{"formula": "Hf3TaSe8", "case": "neutral Se vacancy (site 1 of 4) in a sheet, 36-atom cell, from the pure elements", "xc": "HSE06", "remark": "doubtful: it includes the strain energy of another functional's geometry", "energy of formation [eV]": 2.68}
{"formula": "Nb3CrC4", "sg": "Pm-3m", "xc": "PBEsol+DMFT", "maximum PM-phase persistent d-shell moment [Bohr magnetons]": 1.545, "largest instantaneous d-shell magnetic moment [Bohr magnetons]": 2.382, "QP mass enhancement": 2.539}
{"formula": "half-Heusler lithium magnesium nitride", "case": "(110) surface plane, 7.0 Å film", "xc": "PBEsol", "surface energy σ [J/m²]": 1.42}
{"formula": "Al8C3N4", "sg": "No. 166", "xc": "TM", "D(E) averaged from about 0.4 eV below to about 0.4 eV above EF [states/eV per atom]": 0.093}
{"formula": "Co2Te2ClBr", "sg": "Pmm2", "case": "neutral Te vacancy (site 2 of 2), 24-atom cell", "xc": "HSE06", "spin polarization around the Fermi energy [%]": 3.77, "net spin magnetic moment per cell [Bohr magnetons]": 6.442, "largest local magnetic moment (spin contribution) [Bohr magnetons]": 2.327}
{"formula": "intermetallic MgLaCu2Ga2", "sg": "No. 164", "xc": "PBEsol", "ΔHf [eV per atom]": -0.38}
{"formula": "intermetallic VFe2Zn3", "sg": "No. 123", "xc": "HISS", "remark": "doubtful: the cell isn't fully relaxed", "net magnetic moment μ [Bohr magnetons per atom]": 1.18}
{"formula": "intermetallic Zr4NbZn3", "sg": "No. 123", "case": "Na substituting for Zr (next to 4 Nb, 4 Zn and 6 Zr), 12.5% Na", "xc": "SOGGA", "D(E) averaged from about 0.4 eV below to about 0.4 eV above EF [states/eV per atom]": 0.864}
{"formula": "VRu3Si2 (vanadium ruthenium silicide)", "sg": "No. 123", "case": "(110) surface plane, 4.1 Å film", "xc": "HSE06", "remark": "doubtful: it includes the strain energy of another functional's geometry", "surface energy σ [J/m²]": 2.33}
{"formula": "In3Ga2Al3As8", "sg": "Cm", "case": "Sn substituting for Al (site 1 of 3), 1 in 9", "xc": "PET-OMat-S+D3(BJ) (machine-learned potential)", "substitution energy E_sub [eV]": 0.96}
{"formula": "intermetallic MgAuAg3", "sg": "No. 15", "case": "Li substituting for Mg, 1 in 6", "xc": "r2SCAN", "substitution energy E_sub [eV]": 0.10}
{"formula": "FeCo5Au2N2 (iron cobalt gold nitride)", "sg": "No. 139", "xc": "PBEsol", "mean atomic volume [A^3/atom]": 10.8}